Crystal & Symmetry & Method & Remark & Magnetic moment [μB per atom] \\
\hline
CoFeGe2 & R3m, No. 160 & r2SCAN & the magnetic order is undecided & 1.01 \\
Sr$_{3}$Ag$_{2}$Hg$_{2}$P$_{4}$ & #164 & r²SCAN+rVV10 & - & 0.00 \\
Er2Mn3Co4B6 & R-3m & r2SCAN & 4f moments left out; the magnetic order is undecided & 1.08 \\
BiSeO$_{2}$ & #8 & r²SCAN+rVV10 & - & 0.00 \\
TiSi2N4 & Pbca & r2SCAN & - & 0.00 \\
TmSc$_{3}$O$_{6}$ & #206 & r2SCAN & 4f moments left out & 0.00 \\
tapiolite FeTa$_{2}$O$_{6}$ & - & r²SCAN+U+rVV10 & - & 0.00 \\
CaIr$_{3}$ & #156 & r2SCAN & - & 0.00 \\
YGaMoO$_{6}$ & #7 & r2SCAN & - & 0.00 \\
BaFe2TiO6 & C2/c & r²SCAN+U & - & 0.00 \\
TiO$_{2}$ & #162 & r2SCAN & - & 0.00 \\
LuMgTiH$_{7}$ & #166 & r²SCAN+rVV10 & - & 0.00 \\